Computed values

## beta-Si3N4 in P63/m, vacancy of N, on the N site with 3 Si neighbours at a mean 1.74 Å, net spin 0 μB at charge -1 and 1 μB at charge -2, in a metastable form at charge -2
HSE results
remark: such energies were too low in their lab check
vertical photoionization energy (electron release from charge -2): 1.59 eV
vertical emission energy if radiative (hole capture at charge -2): 4.18 eV

## single Ti atom on freestanding GaSe monolayer with one Se vacancy in the top Se layer
r²SCAN+rVV10 results
remark: this method missed its lab check; may not be converged
energy relative to the free atom (at the transition state for passing through): -2.49 eV
energy relative to bulk Ti (at the transition state for passing through): 2.38 eV
energy relative to an adatom on the pristine sheet (at the transition state for passing through): -1.35 eV

## wurtzite Ga₀.₇₅Sc₀.₂₅N doped with 12.5% Gd on the cation sites, zero external stress, random alloy modelled by one Ga₃₀Sc₁₂Gd₆N₄₈ SQS, no domain walls
r²SCAN+rVV10 results
clamped-ion piezoelectric constant e33: -0.83 C/m²
internal-strain part of the piezoelectric constant e33: 2.95 C/m²
clamped-ion elastic constant C33: 340 GPa

## amorphous indium-gallium oxide (1:1 In:Ga), Ga atom (bonded to 5 O at 1.88 to 1.94 Å), pristine structure from quench run 3
r²SCAN with semicore states results
remark: such values missed their lab check; a learned potential made the glass
quadrupole coupling C_Q of ⁷¹Ga: 10.0 MHz

## ligand-transfer intermediate in the gas-phase reaction RhCl(PF₃)₂ + AlH₃ → RhH(PF₃)₂ + AlH₂Cl, singlet, both breaking and forming bonds present
ωB97X-D3(BJ) results
Al-Cl distance (bond that the reaction forms): 2.24 Å
Al-Cl Mayer bond order (bond that the reaction forms): 0.71

## Ga vacancy near the interface of amorphous SiO2 on amorphous InGaZnO4 (model 2), 2.4 angstroms inside the InGaZnO₄ (amorphous) from interface 1
TASK results
remark: one site in one model; a metastable level in HSE06; the glass itself may hold the carrier; the defect moves or rebonds away from this site; includes a wider rearrangement of the stack; the same calculation in HSE06 missed its lab check
transition level above valence band of amorphous InGaZnO4 (+1/0): 1.57 eV
transition level above valence band of amorphous InGaZnO4 (0/-1): 0.87 eV
transition level above valence band of amorphous InGaZnO4 (-2/-3): 0.92 eV

## gaseous ZnMeF, name: fluoro(methyl)zinc
PBE0-D3(BJ)//ωB97X-D3(BJ) results
remark: not checked against measurements; the ion is at best metastable; a dipole-bound anion wouldn't show in this basis
adiabatic electron affinity: 0.01 eV

## amorphous SiO₂ (OH/Si = 1/6, modeled as Si₃₆O₇₅H₆), reaction Si-OH + H2 → Si-H + H2O of one molecule with one Si-OH bond, attack on the Si of one SiO4 unit, at a 1.6 Å bond selected for a low-lying product, leaving O attached to 1 H and 1 Si at an angle of 118°
r²SCAN+rVV10 results
remark: the glass is a bond-switching model; the highest of 2 saddles
computed gap of the cell at Γ (at the transition state): 5.30 eV

## amorphous indium-gallium oxide (1:5 In:Ga), O atom (bonded to 3 Ga; 3.83 Å from the defect) at an O vacancy (charge +2; the missing O was bonded to 3 Ga; nearest metals Ga at 2.0 Å, Ga at 2.2 Å, Ga at 2.3 Å, Ga at 3.2 Å and Ga at 3.9 Å)
r²SCAN results
remark: not checked against measurements; a learned potential made the glass; without the cell's charged background, about 0.2 eV higher per unit of positive charge; with the core hole its sign may differ
initial-state O 1s binding-energy shift (relative to its element's mean in the defect-free film): 0.81 eV
initial-state O 1s binding-energy shift (relative to the same atom without the defect): -0.19 eV

## CH₃CH₂C bound to the silicon-terminated (10-11) face of hexagonal-phase MoSi₂
r²SCAN+rVV10//rev-vdW-DF2 results
remark: the same calculation in rev-vdW-DF2 missed its lab check
formation energy (against CH4(g) and H2(g)): 2.36 eV

## α-cristobalite SiO₂(101) with 4.9 Q³ silanols/nm², surface O atom (bonded to Si, and to Si of the adsorbate; 0.1 Å above the adsorbate-free surface's top heavy atom) beside the adsorbed product of the step O-SiH2I* + H2O → O-SiH2(OH)* + HI (earlier: SiH2I2 binds at O-H and loses I as HI), surface concentration Γ = 0.61 nm⁻²
r²SCAN+rVV10 results
remark: the product may have lower forms
bond length O-Si: 1.60 Å
bond length O-Si (to the adsorbate): 1.62 Å

## gas-phase dissociation Nb(NMe2)3⁺ → Nb(NMe2)2⁺ + NMe2
ωB97M-V//ωB97X-D3(BJ) results
remark: not checked against measurements
dissociation energy at 0 K: 3.91 eV

## an O vacancy near the interface of amorphous HfO2 on amorphous InGaZnO4, 2.6 Å into the amorphous InGaZnO4 from interface 2, total charge 0, reaction: the O vacancy + H2 → 2 H on its cations
r²SCAN results
remark: one path at one site in one model; not checked against measurements
energy of the initial state relative to the neutral site alone and H2 in the gas: 0.67 eV
energy of the transition state relative to the neutral site alone and H2 in the gas: 1.17 eV
energy of the final state relative to the neutral site alone and H2 in the gas: 0.10 eV

## VSi2 in P6222, off-center N on Si's site
r²SCAN + defect scattering theory results
remark: not checked against measurements; only the initial slope, as a whole at.% may add far less
residual resistivity in the dilute limit (averaged over directions): 69.3 μΩ cm per at.%
residual resistivity in the dilute limit (along a): 77.9 μΩ cm per at.%
residual resistivity in the dilute limit (along c): 52.0 μΩ cm per at.%

## one Pb atom on free-standing monolayer 1H-MoS2 with a 21.8° tilt boundary of pentagons and heptagons, with S-S bonds, where it lands, in a periodic sheet of 120 atoms
r²SCAN+rVV10 results
remark: the cell has a second, opposite boundary; the spin state depends on the k-mesh
highest filled level relative to the vacuum (on the atom's side): -5.09 eV
lowest empty level relative to the vacuum (on the atom's side): -5.02 eV

## neutral Ar atom interacting with a neutral Bi atom in vacuum, spin-polarized (unrestricted), lowest state found
scalar-relativistic r²SCAN results
expectation value of S² (0.7 Å apart): 3.76
expectation value of S² (0.8 Å apart): 3.76
expectation value of S² (0.9 Å apart): 0.76
expectation value of S² (1 Å apart): 0.76
expectation value of S² (1.1 Å apart): 0.76
expectation value of S² (1.2 Å apart): 0.76

## amorphous Si2N2O, reaction Si-N + H2O → Si-OH + H-N of one molecule with one Si-N bond, at one 1.75 Å bond picked as typical, with the attacked Si bonded to 4 N, and the leaving N to 3 Si at angles of 90° and 151° to the bond, in the product
r²SCAN+rVV10 results
remark: a learned potential made the glass
distance from the attacked Si to the leaving N: 2.84 Å
distance from the attacked Si to the molecule's O: 1.62 Å
distance from the molecule's O to the transferred H: 2.47 Å
distance from the leaving N to the transferred H: 1.02 Å

## hexagonal GaN (P63mc) in which Ge substitutes for 2.08% of the Ga (dopant concentration 9.2×10²⁰ cm⁻³), neutral dopants in a periodic supercell, undoped r2SCAN lattice parameters
r²SCAN results
remark: the same calculation in HSE06 missed its lab check
change from spin-orbit coupling in the optical effective mass (undoped host with as many electrons in rigid bands): 0.0 %

## Te:Hf₀.₅Zr₀.₅O₂ in the non-polar Pbcn phase, 12.5% Te on cation sites, zero pressure, one Hf₁₄Zr₁₄Te₄O₆₄ SQS
HSE06 on r²SCAN+rVV10 geometries results
remark: not checked against measurements
computed band gap (counting any defect levels): 4.56 eV

## the reaction HN(CH3)2* → N(CH3)2* + H* on Co/Si-terminated CoSi(100)
RPBE//rev-vdW-DF2 results
activation barrier from the adsorbed reactant: 1.30 eV
energy of the transition state relative to the gas-phase reactant: 0.64 eV

## C in Fd-3m, (100) surface, 19.6 Å slab, cut between atomic planes 0.89 Å apart, reconstructed in a cell of 2.52 × 5.03 Å, for the C atom 1.48 Å below the outermost atom
r²SCAN results
Bader charge: 0.01 e
shortest C-C distance: 1.571 Å

## polar o-phase (Pca21) ZrO₂ (111) film with 5 layers of metal ions and vacuum on both sides, in-plane variable-cell relaxation, area A taken as cut, bare surfaces, polar axis ∥ [001]
r²SCAN+rVV10 results
remark: not checked against measurements
effective coordination number in cation layer 1 (counted from the polarization's positive face): 5.5
effective coordination number in cation layer 2 (counted from the polarization's positive face): 6.7
effective coordination number in cation layer 3 (counted from the polarization's positive face): 6.6
effective coordination number in cation layer 4 (counted from the polarization's positive face): 6.6
effective coordination number in cation layer 5 (counted from the polarization's positive face): 5.6

## neutral Mg atom interacting with a neutral V atom in vacuum, most stable electronic state found, E = 0 for the dissociated atoms
scalar-relativistic MP2 results
remark: not checked against measurements
interaction energy (0.15 Å apart): 9674.9 eV
interaction energy (0.2 Å apart): 5524.0 eV
interaction energy (0.25 Å apart): 3470.8 eV
interaction energy (0.3 Å apart): 2359.3 eV
interaction energy (0.35 Å apart): 1656.5 eV
interaction energy (0.4 Å apart): 1153.1 eV

## gas-phase dissociative ionization e⁻ + AlBr3(SMe2) → AlBr3 + Me2S⁺ + 2 e⁻
CCSD(T)//ωB97X-D3(BJ) results
remark: not checked against measurements
thermochemical threshold energy at 0 K: 9.89 eV

## reaction Ru(C2H5)Cp(CO)2* → Ru(cyclo[CCHCHCHCH])(C2H5)(CO)2* + H* on Ru(10-15)
optB88-vdW//rev-vdW-DF2 results
remark: this method puts whole depositions too far uphill
reaction energy (each species adsorbed separately): -1.33 eV

## gas-phase dissociative ionization e⁻ + SiMe3(vinyl) → SiMe3 + C2H3⁺ + 2 e⁻
B2GP-PLYP-D3(BJ)//ωB97X-D3(BJ) results
remark: not checked against measurements
thermochemical threshold energy at 0 K: 12.83 eV

## gas-phase reaction Rh(allyl)(cod) + NH3 → Rh(NH2)(cod) + propene, cod: 1,5-cyclooctadiene
PBE0-D3(BJ) results
remark: not checked against measurements; the saddle lies below the separated products; the barrier from the reactants' complex may be much higher
activation enthalpy at 298 K (one step, from separated reactants): 62.9 kJ/mol
activation entropy at 298 K and 1 bar (one step, from separated reactants): -157 J/(mol K)

## amorphous In-Ga-Zn oxide (In:Ga:Zn = 5:1:6), H atom (of a hydroxyl; nearest O at 1.002 and 1.61 Å; its O has Zn at 2.14 Å (which has 4 O), In at 2.20 Å (6 O), In at 2.40 Å (6 O)) at interstitial H (charge -1; as a hydroxyl; nearest metals In at 2.2 Å, Zn at 2.4 Å, Zn at 2.5 Å, In at 2.5 Å and In at 2.9 Å)
LAK on r²SCAN geometries results
remark: such values missed their lab check, which had only other elements; a learned potential made the glass; metals trap two of the electrons, and in HSE06 such forms are almost never as stable as charge +1; includes a lasting rearrangement of the glass
quadrupole coupling C_Q of ²H: 0.181 MHz
field-gradient asymmetry η: 0.10

## Σ13 (31-40)[0001] symmetric tilt grain boundary in hcp Zr
GGA-PBEsol results
remark: the same calculation in r2SCAN missed its lab check; may depend on the cell's size; the boundary is a wide layer
grain boundary energy: 0.459 J/m²

## wurtzite-phase AlN (0001) layer between two grounded Ru (0001) contacts, 12 cation planes thick, hcp Ru strained to fit the film, abrupt single-domain model
TASK on r²SCAN+rVV10 geometries results
remark: the same calculation in r2SCAN+rVV10 missed its lab check; sensitive to the k-mesh; includes any change in the interface's bonding
change in the electron barrier on polarization switching (pointing away from the electrode minus toward it): -0.14 eV

## gas-phase reaction Al(CH3O)(CH3)2 → Al(CH3)2 + CH3O
optB88-vdW//PBE0-D3(BJ) results
remark: not checked against measurements
reaction enthalpy at 298 K: 461.9 kJ/mol

## tungsten silicide in I4/mmm, neutral Si-site vacancy, rich limits from the elemental reference phases or the onset of spontaneous vacancy formation, neglecting secondary compound phases
PBEsol on r²SCAN geometries results
remark: not checked against measurements; may not be converged with the cell's size
formation energy (W-rich): 1.63 eV
formation energy (Si-rich): 2.30 eV